Computed values

| formula | symmetry | case | method | remark | result |
|---|---|---|---|---|---|
| Ni₂ScZr | #65 | - | DFT-LDA | - | electronic density of states near the Fermi level (within about 0.4 eV) 0.951 states/eV per atom |
| Hf2ZnIn | P4/mmm | - | r²SCAN+rVV10 | - | electronic density of states near the Fermi level (within about 0.4 eV) 0.728 states/eV per atom |
| MgMnPt₂ | #47 | at 3 GPa | DFT (PBEsol) | - | electronic density of states near the Fermi level (within about 0.4 eV) 0.398 states/eV per atom; highest zone-center phonon frequency of the computed cell 320.1 cm⁻¹; highest spin moment of any atom 3.821 μB |
| Nb₃PtTa | #65 | - | r2SCAN meta-GGA | - | electronic density of states near the Fermi level (within about 0.4 eV) 1.008 states/eV per atom; highest zone-center phonon frequency of the computed cell 237.2 cm⁻¹; Ta₄Pt–Nb₄Pt mixing energy (Fmmm endmembers as reference) 1.997 meV per atom |
| HfIn₃Nb₂Ti₆ | #65 | +1.2% biaxial strain in the (001) plane | HSE06 hybrid DFT | - | electronic density of states near the Fermi level (within about 0.4 eV) 0.756 states/eV per atom; strain energy 2.834 meV per atom; mean in-plane stress (negative in compression) 1.941 GPa |
| YAgAuIn | I-4m2 | - | DFT-LDA | - | electronic density of states near the Fermi level (within about 0.4 eV) 0.385 states/eV per atom; highest zone-center phonon frequency of the computed cell 192.4 cm⁻¹ |
| CdPt₂Y₂ | #12 | - | optB86b-vdW | - | electronic density of states near the Fermi level (within about 0.4 eV) 0.622 states/eV per atom |
| CdMg₅Sn₂Zn₄ | #139 | +1.6% biaxial strain in the (001) plane | HSE06 hybrid DFT | - | electronic density of states near the Fermi level (within about 0.4 eV) 0.310 states/eV per atom |
| Al₄As₃Ga₂N₃ | #8 | -0.8% uniaxial strain along [100] | DFT (PBEsol) | - | electronic density of states near the Fermi level (within about 0.4 eV) 0.079 states/eV per atom; strain energy 0.321 meV per atom; σ (uniaxial, tension positive) -0.846 GPa |
| Ni₆TiZr | #65 | - | r2SCAN meta-GGA | - | electronic density of states near the Fermi level (within about 0.4 eV) 0.877 states/eV per atom; highest zone-center phonon frequency of the computed cell 263.4 cm⁻¹; TiNi₃–ZrNi₃ mixing energy (I4/mmm endmembers as reference) 15.07 meV per atom |
| CoNb₅ | #10 | - | HSE12s | doubtful: the cell isn't fully relaxed | electronic density of states near the Fermi level (within about 0.4 eV) 0.757 states/eV per atom |
| Cr₂MoSi | #40 | - | DFT (PBEsol) | - | electronic density of states near the Fermi level (within about 0.4 eV) 0.657 states/eV per atom; G_Hill 147.8 GPa; Hill-averaged Young's modulus 373.3 GPa; highest zone-center phonon frequency of the computed cell 405.2 cm⁻¹; Mo₃Si–Cr₃Si mixing energy (Pm-3n endmembers as reference) 54.75 meV per atom; νH 0.263 |